DFT results

With HSE06 hybrid DFT, we obtain for a tin–zinc defect pair (Sn_In–Zn_In) in bixbyite In2O3 [Ia-3, #206] (charge +1, spin 1/2, on the In site with 6 O at a mean 2.19 Å and the In site with 6 O at a mean 2.19 Å, about C1 symmetry, nucleus: Zn with 4 O at 2.01 to 2.15 Å, part of the defect, 2.63 Å from the atom with the most spin) (remark: a lower, rearranged state exists; the isotropic part lacks core polarization) an a_iso(⁶⁷Zn) of -18.8 MHz and a b(⁶⁷Zn) (hyperfine convention A∥ = a + 2b) of 1.24 MHz.
Calculations on Zn on Si's site in zinc-blende SiGe [F-43m] (an ordered alloy, charge 0, spin 1, about C3v symmetry, nucleus: Zn with 4 Ge at 2.37 to 2.46 Å, part of the defect, 2.46 Å from the atom with the most spin) with HSE06 hybrid DFT (remark: probably depends on the cell's size; rough, as it's sensitive to the k-mesh; the isotropic part lacks core polarization) yield an a_iso(⁶⁷Zn) of -11.7 MHz and a b(⁶⁷Zn) (hyperfine convention A∥ = a + 2b) of -3.50 MHz.
Calculations on a nitrogen–zinc defect pair (N_O–Zn_Al) in α-Al2O3 (charge 0, spin 1, about C1 symmetry, nucleus: Zn with 5 O at 1.91 to 2.22 Å and 1 N at 2.28 Å, part of the defect, 2.28 Å from the atom with the most spin) with HSE06 hybrid DFT (remark: the isotropic part lacks core polarization) yield an a_iso(⁶⁷Zn) of -11.3 MHz and a b(⁶⁷Zn) (hyperfine convention A∥ = a + 2b) of 2.88 MHz.
With DD-PBE0 on HSE06 geometries, we obtain for a molybdenum atom occupying a zinc lattice site (Mo_Zn) in ZnO (charge +3, spin 1/2, about Cs symmetry, nucleus: Zn with 4 O at 1.95 to 2.09 Å, 3.46 Å from the atom with the most spin, mean of 2 alike) (remark: the isotropic part lacks core polarization) an a_iso(⁶⁷Zn) of 8.35 MHz and a b(⁶⁷Zn) (hyperfine convention A∥ = a + 2b) of 0.62 MHz.
Calculations on Zn on Ga's site next to a vacancy of As in zinc-blende GaAs [F-43m] (charge +1, spin 1/2, about Cs symmetry, nucleus: Zn with 3 As at 2.39 Å, part of the defect, 4.26 Å from the atom with the most spin) with DD-PBE0 on HSE06 geometries (remark: this charge is never the stable one; the isotropic part lacks core polarization) yield an a_iso(⁶⁷Zn) of 1.49 MHz and a b(⁶⁷Zn) (hyperfine convention A∥ = a + 2b) of 1.09 MHz.